Relaxed structures from a DFT study of these cases:
- Ga in place of one Si atom in the top plane of the Si/Ti-terminated TiSi(210) surface; axes b < c < a
- Ga in place of one Si atom 0.7 Å below the Si/Ti-terminated TiSi(210) surface; axes b < c < a
- Ga in place of one Si atom 3.4 Å below the Si/Ti-terminated TiSi(210) surface; axes b < c < a
- Ga in place of one Si atom 5.0 Å below the Si/Ti-terminated TiSi(210) surface; axes b < c < a

They can include metastable forms, forms that only their symmetry keeps from distorting, and reference structures, such as a clean host or a free molecule. Many lattices were held, and may come from another functional. Learned potentials proposed many of the starting structures, and made any amorphous part.

A slab (1 Ga, 39 Si and 40 Ti atoms), relaxed in rev-vdW-DF2 with the first 24 atoms held:
80
Lattice="10.9641 0 0 -4.5495 8.8918 0 0 0 24" pbc="T T F"
Si 2.249 3.132 5.5
Si 7.063 4.437 5.5
Si -0.026 7.578 5.5
Si 4.788 8.883 5.5
Ti 0.701 1.08 5.642
Ti 4.493 4.382 5.642
Ti -1.574 5.526 5.642
Ti 2.218 8.828 5.642
Ti 3.853 1.25 6.136
Ti 8.75 2.393 6.136
Ti 1.578 5.696 6.136
Ti 6.475 6.839 6.136
Si 6.18 2.338 6.278
Si 0.03 3.644 6.278
Si 3.905 6.785 6.278
Si -2.245 8.089 6.278
Si -0.157 1.901 7.926
Si 4.657 3.206 7.926
Si -2.432 6.347 7.926
Si 2.382 7.652 7.926
Ti 2.087 3.151 8.068
Ti 6.984 4.295 8.068
Ti -0.188 7.597 8.068
Ti 4.709 8.741 8.068
Ti 1.444 0.032 8.577
Ti 6.353 1.152 8.578
Ti -0.83 4.479 8.575
Ti 4.079 5.599 8.574
Si 3.773 1.112 8.701
Si 8.593 2.408 8.698
Si 1.497 5.56 8.696
Si 6.319 6.854 8.7
Si 8.407 0.679 10.366
Si 2.263 1.977 10.366
Si 6.134 5.124 10.363
Si -0.012 6.425 10.365
Ti -0.313 1.918 10.495
Ti 4.587 3.066 10.495
Ti -2.588 6.365 10.494
Ti 2.309 7.513 10.493
Ti 7.751 3.242 10.971
Ti 1.681 4.39 10.97
Ti 5.474 7.686 10.976
Ti -0.594 8.836 10.982
Si -0.886 4.326 11.14
Si 3.923 5.64 11.142
Si -3.161 8.77 11.145
Si 6.196 1.199 11.15
Si -0.136 0.771 12.758
Si 3.752 3.882 12.753
Si -2.412 5.216 12.755
Si 1.48 8.326 12.756
Ti 8.246 0.717 12.961
Ti 2.199 1.819 12.958
Ti 5.97 5.162 12.957
Ti -0.079 6.269 12.956
Ti 5.344 2.005 13.445
Ti -0.731 3.16 13.439
Ti 3.075 6.447 13.441
Ti -2.994 7.608 13.445
Si 7.638 3.158 13.543
Si 1.547 4.349 13.536
Si 5.373 7.602 13.548
Si -0.712 8.801 13.565
Ti -0.181 0.645 15.268
Ti 3.612 3.944 15.256
Ti -2.457 5.086 15.26
Ti 1.363 8.326 15.263
Si 1.334 2.74 15.438
Si 6.206 3.911 15.434
Si -0.947 7.174 15.446
Si 3.936 8.368 15.446
Ti 2.916 0.814 15.7
Ti 7.937 1.921 15.683
Ti 0.7 5.288 15.686
Ti 5.622 6.35 15.691
Si -0.893 3.208 16.114
Si 2.999 6.29 16.119
Si -3.193 7.627 16.115
Ga 5.251 1.808 16.234

A slab (1 Ga, 39 Si and 40 Ti atoms), relaxed in rev-vdW-DF2 with the first 24 atoms held:
80
Lattice="10.9641 0 0 -4.5495 8.8918 0 0 0 24" pbc="T T F"
Si 2.249 3.132 5.5
Si 7.063 4.437 5.5
Si -0.026 7.578 5.5
Si 4.788 8.883 5.5
Ti 0.701 1.08 5.642
Ti 4.493 4.382 5.642
Ti -1.574 5.526 5.642
Ti 2.218 8.828 5.642
Ti 3.853 1.25 6.136
Ti 8.75 2.393 6.136
Ti 1.578 5.696 6.136
Ti 6.475 6.839 6.136
Si 6.18 2.338 6.278
Si 0.03 3.644 6.278
Si 3.905 6.785 6.278
Si -2.245 8.089 6.278
Si -0.157 1.901 7.926
Si 4.657 3.206 7.926
Si -2.432 6.347 7.926
Si 2.382 7.652 7.926
Ti 2.087 3.151 8.068
Ti 6.984 4.295 8.068
Ti -0.188 7.597 8.068
Ti 4.709 8.741 8.068
Ti 1.445 0.032 8.576
Ti 6.354 1.152 8.576
Ti -0.829 4.478 8.578
Ti 4.078 5.597 8.576
Si 3.773 1.113 8.7
Si 8.593 2.409 8.699
Si 1.498 5.56 8.697
Si 6.319 6.855 8.699
Si 8.41 0.681 10.364
Si 2.264 1.978 10.365
Si 6.135 5.125 10.364
Si -0.009 6.425 10.367
Ti -0.312 1.922 10.494
Ti 4.586 3.067 10.492
Ti -2.587 6.363 10.498
Ti 2.312 7.515 10.493
Ti 7.75 3.243 10.974
Ti 1.682 4.391 10.972
Ti 5.474 7.688 10.973
Ti -0.592 8.838 10.982
Si 6.199 1.196 11.143
Si -0.886 4.328 11.147
Si 3.924 5.641 11.145
Si -3.159 8.769 11.141
Si -0.134 0.773 12.754
Si 3.76 3.881 12.755
Si -2.399 5.23 12.774
Si 1.478 8.329 12.758
Ti 8.246 0.719 12.958
Ti 2.207 1.816 12.954
Ti 5.976 5.165 12.955
Ti -0.061 6.26 12.954
Ti 5.351 2.001 13.443
Ti -0.725 3.159 13.441
Ti 3.073 6.451 13.445
Ti -3.01 7.612 13.439
Si 7.646 3.163 13.543
Si 1.557 4.342 13.537
Si 5.369 7.606 13.542
Si -0.716 8.783 13.57
Ti -0.179 0.645 15.261
Ti 3.619 3.919 15.264
Ti -2.476 5.069 15.277
Ti 1.395 8.402 15.265
Si 1.334 2.721 15.429
Si 6.199 3.925 15.441
Si 3.951 8.379 15.445
Ga -0.892 7.165 15.593
Ti 2.968 0.855 15.699
Ti 7.901 1.921 15.69
Ti 0.755 5.238 15.711
Ti 5.628 6.361 15.687
Si 5.272 1.846 16.116
Si -0.898 3.196 16.111
Si 3.019 6.295 16.114
Si -3.199 7.648 16.107

A slab (1 Ga, 39 Si and 40 Ti atoms), relaxed in rev-vdW-DF2 with the first 24 atoms held:
80
Lattice="10.9641 0 0 -4.5495 8.8918 0 0 0 24" pbc="T T F"
Si 2.249 3.132 5.5
Si 7.063 4.437 5.5
Si -0.026 7.578 5.5
Si 4.788 8.883 5.5
Ti 0.701 1.08 5.642
Ti 4.493 4.382 5.642
Ti -1.574 5.526 5.642
Ti 2.218 8.828 5.642
Ti 3.853 1.25 6.136
Ti 8.75 2.393 6.136
Ti 1.578 5.696 6.136
Ti 6.475 6.839 6.136
Si 6.18 2.338 6.278
Si 0.03 3.644 6.278
Si 3.905 6.785 6.278
Si -2.245 8.089 6.278
Si -0.157 1.901 7.926
Si 4.657 3.206 7.926
Si -2.432 6.347 7.926
Si 2.382 7.652 7.926
Ti 2.087 3.151 8.068
Ti 6.984 4.295 8.068
Ti -0.188 7.597 8.068
Ti 4.709 8.741 8.068
Ti 1.445 0.032 8.579
Ti 6.355 1.151 8.577
Ti -0.829 4.479 8.58
Ti 4.08 5.597 8.578
Si 3.774 1.114 8.701
Si 8.594 2.408 8.699
Si 1.499 5.561 8.699
Si 6.318 6.852 8.701
Si 8.412 0.679 10.367
Si 2.266 1.98 10.369
Si 6.151 5.128 10.383
Si -0.009 6.423 10.371
Ti -0.31 1.923 10.496
Ti 4.59 3.071 10.495
Ti -2.582 6.383 10.46
Ti 2.314 7.513 10.495
Ti 7.749 3.226 10.969
Ti 1.683 4.393 10.977
Ti 5.477 7.689 10.979
Ti -0.59 8.835 10.98
Si 6.198 1.196 11.147
Si 3.928 5.639 11.146
Si -3.159 8.774 11.148
Si -0.885 4.328 11.154
Si -0.138 0.777 12.76
Si 3.749 3.876 12.759
Ga -2.414 5.273 12.783
Si 1.496 8.336 12.764
Ti 8.25 0.724 12.962
Ti 2.201 1.817 12.965
Ti 5.935 5.161 12.976
Ti -0.023 6.281 12.968
Ti 3.076 6.447 13.447
Ti 5.356 2.012 13.453
Ti -0.709 3.144 13.462
Ti -3.008 7.676 13.48
Si 7.651 3.165 13.558
Si 1.558 4.342 13.552
Si 5.369 7.609 13.55
Si -0.707 8.8 13.553
Ti -0.177 0.645 15.273
Ti 3.626 3.924 15.272
Ti -2.451 5.082 15.336
Ti 1.353 8.372 15.274
Si -0.937 7.179 15.438
Si 3.936 8.377 15.445
Si 1.342 2.733 15.456
Si 6.21 3.929 15.454
Ti 2.98 0.838 15.705
Ti 7.905 1.923 15.705
Ti 0.702 5.283 15.696
Ti 5.634 6.37 15.697
Si 5.277 1.846 16.124
Si -0.895 3.194 16.135
Si 3.004 6.291 16.117
Si -3.171 7.653 16.141

A slab (1 Ga, 39 Si and 40 Ti atoms), relaxed in rev-vdW-DF2 with the first 24 atoms held:
80
Lattice="10.9641 0 0 -4.5495 8.8918 0 0 0 24" pbc="T T F"
Si 2.249 3.132 5.5
Si 7.063 4.437 5.5
Si -0.026 7.578 5.5
Si 4.788 8.883 5.5
Ti 0.701 1.08 5.642
Ti 4.493 4.382 5.642
Ti -1.574 5.526 5.642
Ti 2.218 8.828 5.642
Ti 3.853 1.25 6.136
Ti 8.75 2.393 6.136
Ti 1.578 5.696 6.136
Ti 6.475 6.839 6.136
Si 6.18 2.338 6.278
Si 0.03 3.644 6.278
Si 3.905 6.785 6.278
Si -2.245 8.089 6.278
Si -0.157 1.901 7.926
Si 4.657 3.206 7.926
Si -2.432 6.347 7.926
Si 2.382 7.652 7.926
Ti 2.087 3.151 8.068
Ti 6.984 4.295 8.068
Ti -0.188 7.597 8.068
Ti 4.709 8.741 8.068
Ti 4.085 5.594 8.539
Ti 1.449 0.032 8.578
Ti 6.355 1.153 8.581
Ti -0.828 4.48 8.577
Si 3.776 1.114 8.698
Si 8.595 2.411 8.704
Si 1.506 5.56 8.709
Si 6.32 6.853 8.702
Si 8.413 0.682 10.369
Si 2.27 1.977 10.367
Si 6.13 5.127 10.369
Si -0.018 6.419 10.367
Ti -0.307 1.92 10.5
Ti 4.594 3.049 10.495
Ti -2.59 6.368 10.499
Ti 2.266 7.559 10.477
Ti 7.751 3.244 10.981
Ti 1.649 4.366 10.98
Ti 5.509 7.719 10.974
Ti -0.582 8.838 10.976
Si -0.894 4.322 11.146
Ga 3.893 5.686 11.144
Si -3.145 8.777 11.15
Si 6.204 1.203 11.157
Si -0.129 0.77 12.766
Si 3.76 3.886 12.764
Si -2.403 5.221 12.766
Si 1.485 8.331 12.768
Ti 8.251 0.721 12.966
Ti 2.205 1.824 12.964
Ti 5.992 5.159 12.986
Ti -0.066 6.266 12.963
Ti -0.719 3.16 13.449
Ti 5.352 2.007 13.458
Ti 3.062 6.459 13.505
Ti -2.999 7.609 13.451
Si 5.366 7.598 13.54
Si -0.718 8.795 13.55
Si 7.65 3.16 13.556
Si 1.558 4.347 13.552
Ti -0.179 0.644 15.274
Ti 3.625 3.931 15.28
Ti -2.451 5.091 15.275
Ti 1.351 8.373 15.28
Si 1.341 2.735 15.449
Si -0.933 7.181 15.45
Si 6.211 3.932 15.454
Si 3.935 8.376 15.452
Ti 2.979 0.838 15.698
Ti 7.904 1.923 15.705
Ti 0.706 5.284 15.703
Ti 5.631 6.373 15.701
Si 5.277 1.847 16.125
Si -0.897 3.2 16.119
Si -3.17 7.649 16.121
Si 3.004 6.294 16.154
